{"formula": "BiSbOS2", "sg": "Cm", "xc": "r2SCAN+D3(BJ)", "remark": "doubtful: it includes the strain energy of another functional's geometry", "energy of mixing from Bi2OS2 and Sb2OS2 in the C2/m structure [meV/atom]": -4.272}
{"formula": "BiSb3O2S4", "sg": "Cm", "xc": "DFT-HSE06", "remark": "doubtful: it includes the strain energy of another functional's geometry", "energy of mixing from Bi2OS2 and Sb2OS2 in the C2/m structure [meV/atom]": 22.06}